BiCoRuO6 [P312] by r2SCAN+U → Co quadrupolar coupling constant CQ (absolute value) 1.15 MHz, highest-frequency Co NQR line 0.246 MHz, electric field gradient Vzz at Ru 2.55 ×10²¹ V/m², ruthenium electric field gradient (EFG) asymmetry parameter 0.00, Ru quadrupolar coupling constant CQ (absolute value) 28.4 MHz, highest-frequency Ru NQR line 8.52 MHz
monoclinic Sr2CeTcO6 [P21/c] by DFT-r2SCAN → Tc quadrupolar coupling constant CQ (absolute value) 1.94 MHz, highest-frequency Tc NQR line 0.319 MHz
Sr2LaSi4 [Immm] by DFT-r2SCAN → La quadrupolar coupling constant CQ (absolute value) 14.2 MHz, highest-frequency La NQR line 2.91 MHz
rhombohedral CsK(ClO4)2 [R-3m] by DFT-r2SCAN → K quadrupolar coupling constant CQ (absolute value) 2.40 MHz, highest-frequency K NQR line 1.20 MHz, electric field gradient Vzz at Cl -0.077 ×10²¹ V/m², chlorine electric field gradient (EFG) asymmetry parameter 0.00, Cl quadrupolar coupling constant CQ (absolute value) 0.152 MHz, highest-frequency Cl NQR line 0.076 MHz
hexagonal La6RuBi2 [P-62m] by r2SCAN+rVV10 → Bi quadrupolar coupling constant CQ (absolute value) 48.9 MHz, highest-frequency Bi NQR line 7.58 MHz
rhombohedral CaMn3(CO3)4 [R32] by r2SCAN+U → Mn quadrupolar coupling constant CQ (absolute value) 10.7 MHz, highest-frequency Mn NQR line 3.22 MHz
monoclinic K2TeI4Cl2 [C2/m] by r2SCAN+rVV10 → Cl quadrupolar coupling constant CQ (absolute value) 33.4 MHz, highest-frequency Cl NQR line 16.7 MHz
rhombohedral Y2Ga3Al3 [R-3m] by DFT-r2SCAN → Al quadrupolar coupling constant CQ (absolute value) 3.32 MHz, highest-frequency Al NQR line 0.950 MHz
tetragonal CuAlAsO [P4/nmm] by DFT-r2SCAN → Al quadrupolar coupling constant CQ (absolute value) 8.13 MHz, highest-frequency Al NQR line 2.44 MHz, electric field gradient Vzz at As -12.4 ×10²¹ V/m², arsenic electric field gradient (EFG) asymmetry parameter 0.00, As quadrupolar coupling constant CQ (absolute value) 93.6 MHz, highest-frequency As NQR line 46.8 MHz
KBC9N3F5 [P21/c] by DFT-r2SCAN → B quadrupolar coupling constant CQ (absolute value) 0.612 MHz, highest-frequency B NQR line 0.306 MHz
rhombohedral LaNiRhZn [R3m] by DFT-r2SCAN → Zn quadrupolar coupling constant CQ (absolute value) 26.2 MHz, highest-frequency Zn NQR line 7.85 MHz
monoclinic NaBi2NbO6 [P21/c] by DFT-r2SCAN → Bi quadrupolar coupling constant CQ (absolute value) 203 MHz, highest-frequency Bi NQR line 33.5 MHz, electric field gradient Vzz at Nb 2.24 ×10²¹ V/m², niobium electric field gradient (EFG) asymmetry parameter 0.18, Nb quadrupolar coupling constant CQ (absolute value) 17.3 MHz, highest-frequency Nb NQR line 2.88 MHz
trigonal CdInIO6 [P-31c] by DFT-r2SCAN → O quadrupolar coupling constant CQ (absolute value) 8.73 MHz, highest-frequency O NQR line 2.45 MHz
Sc5GeBi2 [Pnma] by DFT-r2SCAN → Bi quadrupolar coupling constant CQ (absolute value) 112 MHz, highest-frequency Bi NQR line 17.3 MHz
hexagonal ZnGaAl2 [P63/mmc] by DFT-r2SCAN → Ga quadrupolar coupling constant CQ (absolute value) 15.0 MHz, highest-frequency Ga NQR line 7.48 MHz, electric field gradient Vzz at Al 0.48 ×10²¹ V/m², aluminum electric field gradient (EFG) asymmetry parameter 0.00, Al quadrupolar coupling constant CQ (absolute value) 1.72 MHz, highest-frequency Al NQR line 0.515 MHz
tetragonal LaCu2GaSi [P4/nmm] by DFT-r2SCAN → Ga quadrupolar coupling constant CQ (absolute value) 24.9 MHz, highest-frequency Ga NQR line 12.4 MHz, electric field gradient Vzz at Si 1.02 ×10²¹ V/m², silicon electric field gradient (EFG) asymmetry parameter 0.00